Relaxed structures from a DFT study of interstitial O near the interface of amorphous HfO2 on monolayer MoS2

They can include metastable forms and reference structures, such as a clean host or a free molecule. Learned potentials proposed many of the starting structures, and made any amorphous part.

A periodic cell (H8Hf46Mo16O97S32, charge -2), relaxed in r2SCAN+rVV10:
199
Lattice="12.6898 0 0 0 10.9897 0 0 0 19.6023" pbc="T T T"
S 1.281 1.229 1.55
S 7.614 1.234 1.522
S 6.019 3.985 1.528
S 9.224 3.976 1.529
S 12.398 3.974 1.542
S 1.29 6.725 1.543
S 7.612 6.733 1.523
S 10.81 6.725 1.512
S 2.875 9.484 1.548
S 12.402 9.481 1.52
S 4.435 1.232 1.55
S 10.807 1.241 1.56
S 2.854 3.974 1.57
S 4.423 6.737 1.571
S 6.026 9.475 1.565
S 9.216 9.499 1.567
Mo 2.857 0.316 3.118
Mo 6.033 0.319 3.103
Mo 9.201 0.336 3.1
Mo 12.385 0.305 3.101
Mo 1.277 3.055 3.124
Mo 4.451 3.063 3.109
Mo 7.619 3.073 3.072
Mo 10.805 3.079 3.106
Mo 2.862 5.808 3.122
Mo 6.035 5.815 3.091
Mo 9.208 5.819 3.067
Mo 12.388 5.813 3.091
Mo 1.285 8.558 3.093
Mo 4.45 8.564 3.124
Mo 7.615 8.555 3.094
Mo 10.819 8.553 3.073
S 6.048 3.987 4.646
S 9.2 3.999 4.638
S 7.629 6.727 4.641
S 10.784 6.723 4.623
S 9.219 9.456 4.615
S 12.392 9.457 4.64
S 1.252 1.212 4.663
S 4.453 1.23 4.67
S 10.784 1.24 4.66
S 7.612 1.254 4.651
S 2.876 3.974 4.68
S 12.383 4 4.665
S 1.276 6.731 4.668
S 4.461 6.723 4.675
S 2.858 9.467 4.671
S 6.047 9.476 4.675
H 8.926 10.109 6.71
O 2.464 1.919 7.009
H 9.028 3.381 7.153
H 11.039 7.478 7.168
O 11.986 7.543 7.338
O 11.919 10.658 7.289
O 12.101 2.518 7.365
O 9.141 10.784 7.36
O 1.658 4.731 7.505
H 6.348 5.413 7.513
O 4.407 9.716 7.489
Hf 10.731 1.166 7.58
O 6.724 6.307 7.609
O 3.665 6.666 7.729
O 5.358 3.877 7.779
O 1.879 9.744 7.784
O 8.958 2.789 7.92
Hf 3.13 0.4 8.072
O 5.135 1.105 8.237
O 10.951 4.991 8.198
Hf 1.156 2.813 8.254
Hf 3.664 4.78 8.311
Hf 0.076 5.799 8.411
O 7.475 9.02 8.498
Hf 12.648 9.262 8.457
Hf 3.235 8.334 8.634
Hf 6.588 2.573 8.726
O 1.239 7.519 8.906
Hf 5.83 10.225 8.902
O 7.445 0.705 9.253
O 1.371 1.033 9.281
Hf 7.175 7.109 9.316
O 2.959 3.159 9.39
O 9.088 6.418 9.432
O 10.669 8.872 9.414
Hf 9.019 10.076 9.423
O 10.459 0.676 9.46
O 7.491 4.355 9.578
Hf 9.631 4.405 9.551
O 5.269 8.054 9.609
O 0.54 4.256 9.695
O 3.744 10.316 9.788
O 3.919 5.256 10.269
O 12.132 6.522 10.263
O 0.547 9.699 10.368
O 11.111 3.122 10.456
O 5.882 2.564 10.598
O 2.936 7.947 10.689
O 8.447 8.534 10.838
Hf 10.23 7.324 10.912
O 6.077 10.434 10.914
O 8.538 2.646 11.061
Hf 0.891 7.768 11.142
Hf 1.228 0.612 11.233
O 6.521 6.241 11.151
O 3.239 1.358 11.337
Hf 10.292 1.572 11.322
O 10.34 5.287 11.338
Hf 4.543 6.906 11.283
O 8.856 10.959 11.325
Hf 3.303 3.34 11.376
Hf 12.321 4.568 11.492
Hf 7.067 1.093 11.579
Hf 6.935 4.202 11.603
Hf 4.162 10.438 11.776
O 1.272 2.716 11.928
O 1.292 5.715 11.94
O 11.671 8.184 12.098
O 12.073 0.791 12.196
O 5.038 4.153 12.421
O 2.214 10.286 12.421
O 5.05 8.664 12.479
Hf 8.306 9.354 12.744
O 5.106 0.773 12.887
O 9.293 7.449 12.999
O 1.545 7.999 13.022
O 7.018 2.536 13.143
O 8.289 4.786 13.069
O 3.794 6.515 13.189
O 9.906 1.801 13.327
O 7.44 0.006 13.41
O 12.176 3.795 13.441
O 2.795 4.004 13.534
O 10.038 9.895 13.454
Hf 1.763 6.164 13.931
O 12.27 6.379 13.913
Hf 11.076 8.028 14.043
Hf 11.233 0.412 14.135
Hf 1.218 2.782 14.074
O 6.046 6.02 14.249
Hf 8.65 3.136 14.311
Hf 5.034 7.822 14.295
Hf 1.662 9.544 14.319
Hf 4.634 4.531 14.418
Hf 8.073 6.378 14.416
O 7.179 8.39 14.365
O 1.687 0.67 14.539
O 12.309 9.648 14.55
Hf 6.096 1.001 14.564
O 3.597 9.213 14.845
O 4.846 2.558 15.133
O 10.024 6.301 15.192
O 0.971 4.623 15.3
Hf 11.596 4.918 15.25
O 12.464 1.868 15.351
O 1.442 7.621 15.395
O 3.393 5.81 15.498
O 7.642 1.944 15.636
O 10.237 3.374 15.572
O 7.887 4.637 15.552
O 5.738 10.39 15.7
O 10.226 0.62 15.806
O 9.939 8.825 15.881
O 2.32 2.689 16.062
O 5.242 7.882 16.353
O 7.856 7.046 16.502
Hf 1.327 0.827 16.64
O 5.334 4.575 16.621
O 12.031 6.593 16.586
Hf 7.1 8.999 16.58
O 1.688 9.792 16.607
Hf 3.916 9.601 16.836
Hf 11.287 2.186 17.053
Hf 4.274 2.545 17.084
Hf 10.203 7.237 17.137
O 11.924 4.157 17.217
Hf 0.884 7.826 17.234
O 8.096 10.636 17.185
O 3.38 0.624 17.267
Hf 1.309 4.061 17.274
Hf 7.221 5.17 17.34
Hf 10.306 10.289 17.342
O 12.128 0.231 17.391
Hf 3.836 6.081 17.422
Hf 7.802 1.666 17.588
O 1.7 6.008 17.847
O 3.087 8.02 17.821
O 5.835 1.642 17.928
O 11.634 8.623 17.923
O 0.652 2.282 18.003
O 3.304 4.072 18.069
O 9.802 1.376 18.224
O 7.822 3.553 18.228
O 9.214 5.755 18.233
O 5.687 9.509 18.154
O 8.984 8.617 18.266
O 5.704 6.23 18.521
H 5.888 10.388 18.512
H 9.599 4.957 18.61
H 5.856 7.101 18.908
H 8.874 8.517 19.217

A periodic cell (H8Hf46Mo16O97S32), relaxed in r2SCAN+rVV10:
199
Lattice="12.6898 0 0 0 10.9897 0 0 0 19.6023" pbc="T T T"
S 1.371 1.414 1.54
S 4.518 1.421 1.545
S 7.688 1.416 1.507
S 10.893 1.423 1.534
S 9.304 4.143 1.516
S 12.484 4.146 1.524
S 6.102 4.158 1.525
S 1.378 6.902 1.517
S 7.69 6.907 1.497
S 10.891 6.891 1.479
S 2.965 9.672 1.529
S 6.107 9.673 1.55
S 9.299 9.685 1.507
S 12.494 9.666 1.486
S 2.944 4.156 1.564
S 4.511 6.925 1.557
Mo 9.289 5.994 3.043
Mo 10.901 8.733 3.024
Mo 2.943 0.5 3.108
Mo 6.115 0.507 3.096
Mo 9.284 0.51 3.065
Mo 12.47 0.485 3.081
Mo 1.361 3.238 3.113
Mo 4.535 3.246 3.108
Mo 7.704 3.249 3.065
Mo 10.888 3.253 3.09
Mo 2.948 5.993 3.106
Mo 6.119 5.997 3.076
Mo 12.473 5.99 3.063
Mo 1.372 8.736 3.064
Mo 4.535 8.749 3.105
Mo 7.704 8.739 3.058
S 7.705 1.427 4.636
S 10.857 1.406 4.636
S 6.137 4.173 4.638
S 9.287 4.179 4.624
S 12.462 4.182 4.647
S 1.357 6.912 4.641
S 7.718 6.915 4.613
S 10.866 6.91 4.584
S 9.312 9.63 4.568
S 12.472 9.625 4.598
S 1.336 1.393 4.652
S 4.532 1.414 4.667
S 2.956 4.164 4.675
S 4.548 6.91 4.654
S 2.938 9.647 4.653
S 6.139 9.656 4.654
H 9.025 10.106 6.685
H 11.249 7.429 6.976
H 8.992 3.407 7.141
O 2.467 2.058 7.22
O 11.851 10.669 7.247
O 12.023 2.582 7.324
H 6.267 5.423 7.392
O 12.129 7.517 7.364
O 9.107 10.795 7.355
O 6.705 6.284 7.51
Hf 10.684 1.202 7.553
O 1.562 4.772 7.608
O 3.61 6.611 7.617
O 5.296 3.875 7.78
O 4.28 9.79 7.792
O 8.918 2.812 7.907
O 1.878 9.783 7.937
O 5.146 1.089 8.23
Hf 3.072 0.522 8.297
Hf 0.997 2.861 8.331
Hf 3.559 4.718 8.271
O 10.999 5.001 8.338
Hf 12.633 9.303 8.379
O 7.555 8.953 8.468
Hf 6.565 2.595 8.642
Hf 0.085 5.832 8.579
Hf 3.238 8.217 8.616
Hf 5.966 10.198 8.791
O 1.287 7.526 9.078
O 7.463 0.67 9.24
Hf 7.182 7.011 9.233
O 0.982 1.115 9.271
O 10.433 0.711 9.448
O 9.1 6.434 9.415
O 10.679 8.842 9.397
Hf 9.074 10.051 9.41
O 7.453 4.416 9.543
O 5.276 8.036 9.531
O 2.942 3.191 9.583
Hf 9.594 4.403 9.6
O 0.539 4.254 9.886
O 3.67 5.547 10.158
O 3.106 0.184 10.291
O 0.387 9.728 10.325
O 5.912 2.547 10.505
O 12.191 6.557 10.464
O 11.088 3.185 10.584
O 5.735 10.521 10.715
O 3.074 8.347 10.759
O 8.429 8.536 10.85
Hf 10.2 7.352 10.934
O 8.515 2.65 10.993
O 6.495 6.218 11.092
Hf 1.114 0.535 11.169
Hf 0.849 7.989 11.175
Hf 10.261 1.569 11.329
Hf 4.617 6.951 11.288
O 8.823 10.934 11.322
Hf 7.025 1.041 11.397
O 10.241 5.341 11.367
Hf 2.949 3.964 11.457
Hf 6.855 4.153 11.552
Hf 12.186 4.669 11.637
Hf 3.984 10.145 11.799
O 1.505 5.372 11.975
O 1.75 2.297 12.088
O 11.623 8.285 12.129
O 12.008 0.754 12.195
O 4.898 4.249 12.281
O 1.997 10.204 12.434
O 5.203 8.589 12.465
O 4.62 1.102 12.607
Hf 8.247 9.293 12.756
O 6.906 2.415 13.042
O 8.202 4.678 13.034
O 9.272 7.394 12.984
O 1.514 7.863 13.02
O 3.755 6.53 13.13
O 7 10.817 13.115
O 9.8 1.694 13.315
O 12.278 3.573 13.371
O 9.928 9.843 13.533
O 4.189 0.095 13.635
O 12.181 6.148 13.635
O 2.791 3.995 13.686
Hf 1.791 6.059 13.979
Hf 11.181 0.353 14.147
Hf 1.298 2.593 14.136
Hf 11.049 7.933 14.06
O 6.022 5.958 14.189
Hf 8.539 3.023 14.294
Hf 5.029 7.75 14.328
Hf 5.931 0.912 14.434
Hf 4.643 4.469 14.44
Hf 8.052 6.29 14.392
O 7.184 8.316 14.382
Hf 1.594 9.44 14.373
O 1.634 0.521 14.646
O 12.243 9.57 14.552
O 3.535 9.043 14.88
O 4.793 2.497 15.113
O 9.992 6.165 15.128
Hf 11.564 4.777 15.171
O 0.935 4.555 15.311
O 12.425 1.776 15.357
O 1.345 7.523 15.364
O 7.525 1.759 15.541
O 10.178 3.275 15.484
O 7.794 4.524 15.508
O 3.433 5.826 15.467
O 5.764 10.318 15.706
O 10.18 0.528 15.822
O 9.908 8.711 15.883
O 2.257 2.575 16.092
O 11.982 6.55 16.398
O 5.262 7.797 16.357
O 7.854 6.926 16.469
O 5.283 4.498 16.592
Hf 7.092 8.904 16.59
O 1.633 9.667 16.641
Hf 1.269 0.708 16.709
Hf 3.91 9.505 16.853
Hf 11.221 2.094 17.05
Hf 4.228 2.446 17.082
Hf 10.166 7.106 17.105
O 11.838 4.093 17.163
Hf 0.822 7.727 17.235
O 8.089 10.526 17.22
O 3.337 0.521 17.285
Hf 1.226 3.975 17.282
Hf 7.193 5.073 17.326
O 12.07 0.123 17.417
Hf 3.8 5.982 17.438
Hf 10.259 10.18 17.366
Hf 7.74 1.548 17.523
O 1.626 5.917 17.835
O 3.068 7.909 17.797
O 5.792 1.579 17.927
O 11.608 8.461 17.926
O 0.548 2.21 18.012
O 3.247 3.986 18.038
O 7.819 3.438 18.143
O 9.744 1.29 18.206
O 9.169 5.649 18.22
O 5.663 9.388 18.163
O 8.959 8.488 18.261
O 5.665 6.101 18.51
H 9.543 4.857 18.623
H 5.865 10.236 18.585
H 5.823 6.941 18.962
H 8.826 8.304 19.196

A periodic cell (H8Hf46Mo16O97S32), relaxed in r2SCAN+rVV10:
199
Lattice="12.6898 0 0 0 10.9897 0 0 0 19.6023" pbc="T T T"
S 1.388 1.427 1.526
S 4.534 1.433 1.534
S 7.704 1.426 1.494
S 10.909 1.433 1.52
S 6.119 4.166 1.513
S 9.323 4.152 1.506
S 12.503 4.157 1.516
S 1.397 6.914 1.515
S 4.523 6.937 1.549
S 7.71 6.917 1.486
S 10.91 6.899 1.469
S 2.98 9.682 1.52
S 6.125 9.681 1.534
S 9.317 9.694 1.498
S 12.514 9.672 1.474
S 2.962 4.171 1.566
Mo 9.307 6.003 3.032
Mo 7.721 8.748 3.046
Mo 10.919 8.742 3.013
Mo 2.959 0.511 3.095
Mo 6.132 0.516 3.081
Mo 9.3 0.519 3.052
Mo 12.485 0.493 3.063
Mo 1.377 3.249 3.105
Mo 4.555 3.256 3.101
Mo 7.721 3.258 3.052
Mo 10.906 3.261 3.08
Mo 2.966 6.007 3.106
Mo 6.138 6.007 3.06
Mo 12.491 6 3.056
Mo 1.39 8.747 3.059
Mo 4.553 8.762 3.094
S 1.346 1.399 4.63
S 7.721 1.436 4.623
S 10.873 1.409 4.623
S 6.158 4.184 4.626
S 9.304 4.187 4.613
S 12.477 4.191 4.638
S 1.372 6.925 4.638
S 4.577 6.925 4.637
S 7.734 6.923 4.603
S 10.883 6.92 4.575
S 9.328 9.64 4.555
S 12.487 9.637 4.589
S 2.957 9.661 4.647
S 6.157 9.668 4.642
S 4.551 1.422 4.655
S 2.978 4.173 4.673
H 9.009 10.092 6.678
H 11.229 7.375 6.985
O 2.435 1.88 7.14
H 9.017 3.364 7.121
O 12.063 2.541 7.276
O 3.529 6.684 7.318
O 11.893 10.627 7.281
O 9.136 10.775 7.347
H 6.312 5.387 7.419
O 12.106 7.458 7.379
Hf 10.722 1.167 7.536
O 1.525 4.741 7.558
O 6.624 6.299 7.551
O 5.304 3.867 7.734
O 4.276 9.71 7.845
O 8.959 2.79 7.904
O 1.884 9.69 7.99
Hf 3.574 4.833 8.078
O 5.126 1.039 8.248
Hf 1.071 2.794 8.227
Hf 3.061 0.407 8.305
O 11.039 4.92 8.32
Hf 12.632 9.236 8.423
O 7.546 8.947 8.48
Hf 6.513 2.559 8.638
Hf 0.082 5.795 8.556
Hf 3.242 8.079 8.638
Hf 5.947 10.154 8.845
O 1.256 7.464 9.075
O 7.466 0.651 9.241
O 1.024 1.114 9.29
Hf 7.174 6.998 9.27
O 10.45 0.72 9.438
O 2.967 3.271 9.375
O 9.116 6.421 9.371
O 10.674 8.842 9.406
Hf 9.07 10.059 9.4
O 7.462 4.416 9.488
Hf 9.587 4.381 9.556
O 5.275 8.026 9.568
O 3.481 5.871 9.798
O 0.675 4.221 10
O 3.128 0.155 10.315
O 12.109 6.511 10.41
O 0.416 9.651 10.368
O 5.954 2.537 10.524
O 11.12 3.213 10.575
O 3.018 8.285 10.825
O 8.42 8.537 10.846
O 5.751 10.55 10.77
Hf 10.17 7.352 10.927
O 8.564 2.693 10.979
O 6.516 6.208 11.125
Hf 1.114 0.455 11.172
Hf 2.479 3.978 11.173
Hf 0.86 7.853 11.199
Hf 10.301 1.578 11.315
Hf 4.549 6.861 11.292
O 8.864 10.942 11.312
Hf 7.073 1.02 11.411
O 10.152 5.328 11.376
Hf 6.971 4.129 11.514
O 4.458 4.657 11.498
Hf 12.079 4.713 11.684
Hf 3.997 10.132 11.838
O 1.395 5.602 11.933
O 1.701 2.294 12.039
O 11.617 8.227 12.122
O 12.01 0.736 12.182
O 5.219 8.545 12.436
O 2.048 10.266 12.511
O 5.187 4.072 12.608
Hf 8.248 9.283 12.767
O 6.942 2.355 13.03
O 9.257 7.386 13.001
O 4.517 0.577 13.052
O 8.191 4.67 13.086
O 1.489 7.905 13.064
O 3.778 6.536 13.241
O 7.09 10.83 13.165
O 9.815 1.719 13.297
O 12.295 3.587 13.358
O 9.943 9.837 13.519
O 2.756 4.066 13.59
O 12.133 6.143 13.653
Hf 1.778 6.084 13.998
Hf 11.172 0.368 14.14
Hf 1.336 2.624 14.137
Hf 11.031 7.952 14.062
Hf 8.525 3.002 14.323
Hf 5.058 7.81 14.324
Hf 5.877 0.893 14.43
O 5.993 5.984 14.361
Hf 8.034 6.281 14.428
O 7.197 8.325 14.407
Hf 1.591 9.468 14.397
O 12.241 9.598 14.546
Hf 4.577 4.516 14.594
O 1.712 0.562 14.671
O 3.546 9.103 14.84
O 4.791 2.51 15.174
Hf 11.546 4.79 15.201
O 9.977 6.182 15.164
O 12.444 1.776 15.343
O 0.912 4.56 15.314
O 1.337 7.534 15.396
O 10.185 3.272 15.484
O 7.506 1.785 15.57
O 7.806 4.523 15.557
O 3.311 5.768 15.59
O 5.709 10.303 15.651
O 10.174 0.544 15.812
O 9.923 8.725 15.885
O 2.273 2.622 16.099
O 11.976 6.542 16.442
O 5.224 7.831 16.378
O 7.844 6.95 16.507
Hf 7.066 8.913 16.607
O 1.631 9.684 16.648
Hf 1.276 0.732 16.71
O 5.256 4.509 16.674
Hf 3.88 9.504 16.853
Hf 11.225 2.095 17.043
Hf 4.225 2.444 17.138
Hf 10.157 7.126 17.123
O 11.828 4.091 17.181
O 8.071 10.54 17.187
O 3.33 0.534 17.307
Hf 1.22 3.996 17.294
Hf 0.809 7.734 17.265
O 12.069 0.134 17.406
Hf 7.194 5.087 17.362
Hf 10.253 10.196 17.36
Hf 7.736 1.563 17.537
Hf 3.767 5.983 17.525
O 3.04 7.92 17.829
O 1.596 5.926 17.905
O 11.601 8.483 17.939
O 5.791 1.555 17.962
O 0.553 2.221 18.008
O 3.221 3.98 18.102
O 5.63 9.482 18.148
O 9.744 1.291 18.2
O 7.797 3.447 18.184
O 9.169 5.66 18.237
O 8.951 8.522 18.268
O 5.67 6.136 18.535
H 5.809 10.367 18.504
H 9.553 4.874 18.644
H 5.836 6.958 19.011
H 8.833 8.357 19.208

A periodic cell (H8Hf46Mo16O97S32), relaxed in r2SCAN+rVV10:
199
Lattice="12.6898 0 0 0 10.9897 0 0 0 19.6023" pbc="T T T"
S 1.373 1.538 1.522
S 4.529 1.544 1.529
S 7.697 1.537 1.503
S 10.895 1.547 1.53
S 6.115 4.274 1.521
S 9.311 4.257 1.522
S 12.483 4.265 1.524
S 1.381 7.019 1.51
S 4.519 7.046 1.545
S 7.698 7.019 1.49
S 10.895 7.003 1.475
S 2.969 9.79 1.512
S 6.114 9.797 1.534
S 9.306 9.808 1.489
S 12.498 9.784 1.471
S 2.952 4.281 1.555
Mo 9.294 6.111 3.042
Mo 7.71 8.858 3.039
Mo 10.905 8.851 3.01
Mo 2.948 0.623 3.086
Mo 6.122 0.626 3.084
Mo 9.291 0.627 3.061
Mo 12.474 0.604 3.065
Mo 1.367 3.36 3.101
Mo 4.543 3.366 3.096
Mo 7.71 3.366 3.067
Mo 10.894 3.369 3.096
Mo 2.957 6.116 3.098
Mo 6.123 6.117 3.067
Mo 12.478 6.108 3.062
Mo 1.377 8.857 3.051
Mo 4.542 8.872 3.09
S 1.34 1.512 4.627
S 4.538 1.531 4.65
S 7.709 1.54 4.634
S 10.87 1.513 4.642
S 6.138 4.294 4.631
S 9.291 4.297 4.628
S 12.473 4.298 4.649
S 1.366 7.036 4.633
S 4.555 7.038 4.645
S 7.719 7.039 4.606
S 10.871 7.035 4.579
S 9.314 9.745 4.553
S 12.476 9.743 4.584
S 2.944 9.776 4.635
S 6.147 9.774 4.638
S 2.966 4.282 4.665
H 8.894 10.126 6.701
H 11.245 7.255 7.043
O 2.491 1.893 7.137
H 9.061 3.342 7.135
O 11.934 10.607 7.34
H 6.337 5.369 7.419
O 12.139 7.362 7.392
O 9.153 10.762 7.375
O 12.152 2.468 7.513
O 3.63 6.577 7.537
Hf 10.747 1.147 7.58
O 1.616 4.62 7.629
O 6.692 6.266 7.55
O 4.39 9.572 7.58
O 5.347 3.819 7.716
O 9.005 2.755 7.908
O 1.896 9.592 7.861
Hf 3.133 0.267 8.068
O 5.175 1.004 8.1
Hf 3.633 4.706 8.19
Hf 1.2 2.7 8.395
O 11.058 4.892 8.362
Hf 12.646 9.152 8.404
O 7.47 8.99 8.475
Hf 6.559 2.513 8.637
Hf 0.142 5.699 8.573
Hf 3.307 8.127 8.644
Hf 5.842 10.188 8.901
O 1.333 7.385 9.077
Hf 7.176 7.068 9.236
O 7.428 0.647 9.27
O 1.435 0.942 9.384
O 9.085 6.365 9.377
O 10.657 8.806 9.374
Hf 9.029 10.039 9.406
O 10.442 0.677 9.467
O 3.071 3.15 9.515
O 7.469 4.286 9.522
Hf 9.588 4.352 9.585
O 5.24 7.965 9.609
O 3.755 10.55 9.865
O 0.734 4.145 10.034
O 3.585 5.553 10.052
O 0.449 9.591 10.336
O 12.151 6.461 10.397
O 5.893 2.49 10.508
O 11.116 3.15 10.588
O 8.426 8.486 10.806
Hf 10.179 7.316 10.895
O 3.064 8.129 10.876
O 6.064 10.289 10.922
O 8.516 2.625 11.049
O 6.552 6.16 11.046
Hf 0.893 7.782 11.174
Hf 1.019 0.412 11.259
Hf 10.227 1.549 11.333
Hf 2.724 3.98 11.306
O 8.83 10.903 11.322
O 10.208 5.298 11.37
Hf 4.62 6.696 11.37
Hf 7.017 1.025 11.459
Hf 6.835 4.123 11.522
Hf 12.135 4.646 11.652
Hf 4.122 9.888 11.701
O 1.443 5.553 11.942
O 1.702 2.238 12.043
O 4.81 4.447 12.137
O 11.617 8.189 12.092
O 11.959 0.681 12.196
O 2.158 10.263 12.361
O 4.699 0.963 12.491
O 5.301 8.391 12.453
Hf 8.178 9.274 12.713
O 8.175 4.677 13.03
O 9.229 7.382 12.963
O 1.476 7.919 13.048
O 6.817 2.481 13.066
O 3.709 6.523 13.245
O 9.781 1.687 13.323
O 7.166 10.912 13.264
O 12.272 3.56 13.36
O 9.893 9.793 13.504
O 4.368 10.903 13.512
O 2.718 4.01 13.572
O 12.161 6.136 13.653
Hf 1.738 6.077 14.001
Hf 11.017 7.94 14.02
Hf 1.286 2.58 14.114
Hf 11.103 0.315 14.167
O 5.999 5.93 14.192
Hf 8.506 3.028 14.286
Hf 4.566 4.482 14.378
Hf 8.04 6.284 14.387
Hf 5.034 7.736 14.362
O 7.17 8.316 14.404
Hf 1.611 9.459 14.367
Hf 5.902 0.911 14.455
O 12.243 9.574 14.503
O 1.678 0.529 14.607
O 3.535 9.027 14.886
O 4.718 2.5 15.049
O 9.986 6.194 15.123
Hf 11.537 4.782 15.19
O 12.412 1.726 15.331
O 0.904 4.543 15.303
O 1.328 7.53 15.382
O 10.169 3.268 15.469
O 7.819 4.534 15.517
O 3.355 5.724 15.508
O 7.492 1.787 15.56
O 5.731 10.318 15.742
O 10.132 0.52 15.838
O 9.91 8.732 15.9
O 2.236 2.584 16.068
O 11.974 6.518 16.446
O 5.248 7.771 16.383
O 7.84 6.931 16.477
O 5.272 4.474 16.573
Hf 7.08 8.903 16.606
O 1.621 9.673 16.621
Hf 1.257 0.71 16.688
Hf 3.898 9.508 16.862
Hf 11.206 2.08 17.037
Hf 4.215 2.468 17.052
Hf 10.156 7.115 17.106
O 11.822 4.07 17.165
O 3.322 0.526 17.264
Hf 1.211 3.974 17.275
Hf 7.176 5.068 17.323
Hf 0.81 7.722 17.253
O 8.065 10.526 17.253
O 12.054 0.115 17.403
Hf 3.779 5.965 17.45
Hf 10.241 10.178 17.399
Hf 7.721 1.556 17.531
O 3.042 7.903 17.793
O 5.767 1.593 17.904
O 1.611 5.907 17.859
O 11.602 8.465 17.939
O 0.543 2.197 17.993
O 3.229 3.97 18.044
O 9.738 1.298 18.21
O 7.801 3.443 18.157
O 9.16 5.649 18.21
O 5.645 9.36 18.183
O 8.954 8.486 18.281
O 5.644 6.078 18.518
H 9.536 4.859 18.615
H 5.855 10.194 18.625
H 5.797 6.926 18.956
H 8.808 8.264 19.206
